When the (010) face of orthorhombic Sc2IrCoGa4 (Amm2) (4.1 Å thick) is calculated with hybrid DFT (HSE06) (remark: doubtful: it includes the strain energy of another functional's geometry), the surface formation energy is 1.7 J m⁻².
We ran PET-MAD-S 1.6 (machine-learned potential) on the (10-10) face of trigonal Y3ZnGa2 (P-3m1) (8.6 Å thick) and found that its surface formation energy is 1.2 J m⁻².